DFT results

SrCaAl$_{4}$ (space group F$\bar{4}$3m, No. 216) / r2SCAN / magnetic moment 0.00 μB per atom
ReCo5Al4 (space group P4/mmm) / r2SCAN / shear modulus 125 GPa / Young's modulus 307 GPa
Ce2InO2 (space group I4/mmm), (001) surface / r2SCAN / work function 3.69 eV
Zr2CoAs (space group P21/m) / r2SCAN / shear modulus 81 GPa / Young's modulus 202 GPa
LiCuP (space group C2/m, No. 12) / r2SCAN / shear modulus 37 GPa / Young's modulus 95 GPa
NbRhSn (space group F-43m), (100) surface / r²SCAN+rVV10 / surface energy 2.47 J/m²
α-Al$_{4}$SiC$_{4}$ / a calculation of effective masses (r²SCAN on HSE06's structure, without spin-orbit coupling) / electron mass in the lightest direction 0.30 mₑ / electron mass in the heaviest direction 0.50 mₑ / density-of-states mass of the electrons 0.77 mₑ / electrons' distance to the next band at their edge 0.27 eV / electrons' least distance to the next band, among the states near their edge 0.09 eV / distance from the electrons' edge to the other spin's 0.00 eV
Zn2TeSe (space group I-42d) / r2SCAN / density 5.49 g/cm³ / energy above competing phases 15 meV/atom / cohesive energy 2.63 eV/atom
Y$_{4}$CoGa$_{12}$ (space group Im$\bar{3}$m, No. 229), chlorine interstitial defect / r2SCAN / volume that one added Cl atom takes up 31.7 Å³ / change of the cell's net moment with one Cl atom added 0.00 μB
Hf$_{3}$Fe$_{8}$Sn (space group R3m, No. 160) / r2SCAN / volume 14.4 Å³ per atom
Al$_{2}$Te$_{4}$O$_{11}$ (space group P2$_{1}$/c, No. 14) / r²SCANh / magnetic moment 0.00 μB per atom
LiHfAl$_{6}$ (space group P4/mmm, No. 123) / r2SCAN / density 4.40 g/cm³ / energy above competing phases 13 meV/atom / cohesive energy 3.94 eV/atom / states at Fermi level 0.33 per eV per atom
ZnAlGeAs$_{3}$ (space group Cm, No. 8) / r²SCAN+rVV10 / bulk modulus 73 GPa
Rb3PS4 (space group Pnma), (021) surface / r²SCAN+rVV10 / surface energy 0.37 J/m²
Sc$_{8}$Ti$_{9}$WB$_{36}$(01$\bar{1}$2) (space group R$\bar{3}$m, No. 166) / r2SCAN / work function 4.08 eV
LaMoO$_{4}$ (space group C2/c, No. 15) / r²SCAN+U, with HSE06's ε∞ / static dielectric constant 23.6
Ba3Bi2RuO9 (space group P-3c1) / r2SCAN / density 7.58 g/cm³ / energy above competing phases 20 meV/atom / cohesive energy 4.84 eV/atom / states at Fermi level 0.13 per eV per atom
HfTa$_{2}$Se$_{6}$(2 0 $\bar{1}$) (space group C2/m, No. 12) / r²SCAN+D4 / work function 4.98 eV
Ca$_{2}$Pd$_{3}$Ga (space group R$\bar{3}$m, No. 166) / r2SCAN / volume 18.7 Å³ per atom
Sc$_{30}$Sb$_{6}$NTe$_{30}$ (space group P1, No. 1), no spin / r²SCAN+rVV10 / volume 26.8 Å³ per atom
UFeGa$_{5}$(1 1 2) (space group P4/mmm, No. 123) / r2SCAN / surface energy 1.54 J/m²
Pt$_{2}$Ga$_{3}$ (space group P$\bar{3}$m1, No. 164) / PBEsol / calculated band gap 0.00 eV
Ba24TiSi7O40 (space group I-4m2) / Slack's formula on r²SCAN's elastic constants / lattice thermal conductivity at 300 K by Slack's formula 1.2 W/(m K)
TaSe$_{3}$(1 0 $\bar{1}$) (space group P2$_{1}$/m, No. 11) / r²SCAN+rVV10 / work function 5.22 eV